Calculated properties

At the WC level, CdZnSeTe (P3m1, #156) ((1,1) superlattice) shows a volume of 28.1 Å³/atom.